1. neodymium hafnate (Fd-3m): DFT (r2SCAN) modulus of rigidity 100 GPa, E-modulus 254 GPa
2. Fe3Al2Ge (P-3m1): DFT (r2SCAN) modulus of rigidity 56 GPa, E-modulus 144 GPa
3. nickel(III) oxide (R-3c): DFT (r2SCAN) modulus of rigidity 86 GPa, E-modulus 229 GPa
4. Rb2LiAlF6 (Fm-3m): DFT (r2SCAN) modulus of rigidity 18 GPa, E-modulus 49 GPa
5. defect chalcopyrite mercury gallium selenide: r2SCAN+rVV10 modulus of rigidity 21 GPa, E-modulus 55 GPa
6. NaNb2O4(AsO4) (P21/c): DFT (r2SCAN) modulus of rigidity 41 GPa, E-modulus 103 GPa
7. ordered Mg0.5Zn0.5Te0.5Se0.5 (Pca21): DFT (r2SCAN) modulus of rigidity 20 GPa, E-modulus 53 GPa
8. Zr3FeCo8 (R3m): DFT (r2SCAN) modulus of rigidity 69 GPa, E-modulus 182 GPa
9. K2Zn5As4 (Cmcm): r2SCAN+rVV10 modulus of rigidity 30 GPa, E-modulus 75 GPa
10. NaCl-type cobalt monohydride: DFT (r2SCAN) modulus of rigidity 89 GPa, E-modulus 226 GPa
11. Sr3Ag4Sb4 (Immm): DFT (r2SCAN) modulus of rigidity 30 GPa, E-modulus 75 GPa
12. Zr3Hg (Pm-3n): DFT (r2SCAN) modulus of rigidity 64 GPa, E-modulus 161 GPa
13. GeSeS (P21/c): r2SCAN+D4 modulus of rigidity 7 GPa, E-modulus 19 GPa
14. Sc4GeTe4 (C2/m): r2SCAN+rVV10 modulus of rigidity 36 GPa, E-modulus 87 GPa
15. Ti(SeO3)2 (P21/c): DFT (r2SCAN) modulus of rigidity 26 GPa, E-modulus 66 GPa
16. Y3InTe2 (Immm): r2SCAN+rVV10 modulus of rigidity 34 GPa, E-modulus 85 GPa
17. ordered Ni2Sn0.5Ge0.5O4 (Immm): r2SCAN+U modulus of rigidity 83 GPa, E-modulus 209 GPa
18. chalcopyrite lithium indium telluride: DFT (r2SCAN) modulus of rigidity 12 GPa, E-modulus 31 GPa
19. Zn4Al2O7 (P63/mmc): DFT (r2SCAN) modulus of rigidity 54 GPa, E-modulus 147 GPa
20. SrCu(SeO3)2 (C2/c): r2SCAN+U modulus of rigidity 23 GPa, E-modulus 60 GPa
21. Bi2W2O9 (Pbcn): r2SCAN+rVV10 modulus of rigidity 55 GPa, E-modulus 134 GPa
22. CsCl-type ScCo: DFT (r2SCAN) modulus of rigidity 66 GPa, E-modulus 163 GPa
23. LiSn4Se8 (F-43m): r2SCAN+rVV10 modulus of rigidity 18 GPa, E-modulus 48 GPa
24. TbCrTeO6 (P-31c): r2SCAN+U modulus of rigidity 80 GPa, E-modulus 207 GPa
25. antiperovskite manganese copper nitride (Pm-3m): DFT (r2SCAN) modulus of rigidity 99 GPa, E-modulus 237 GPa
26. Bi2(SeO3)2(SeO4) (C2/c): r2SCAN+rVV10 modulus of rigidity 24 GPa, E-modulus 62 GPa
27. Cu2CdGeTe3S (Cm): DFT (r2SCAN) modulus of rigidity 24 GPa, E-modulus 63 GPa
28. Nb3GaC (Cmcm): DFT (r2SCAN) modulus of rigidity 98 GPa, E-modulus 255 GPa
29. Mn2Ga3 (P4132): DFT (r2SCAN) modulus of rigidity 44 GPa, E-modulus 108 GPa
30. Si2BP (R3m): DFT (r2SCAN) modulus of rigidity 89 GPa, E-modulus 212 GPa
31. ErFe6Al6 (Immm): DFT (r2SCAN) modulus of rigidity 89 GPa, E-modulus 213 GPa
32. La3Ag11 (Immm): r2SCAN+rVV10 modulus of rigidity 21 GPa, E-modulus 59 GPa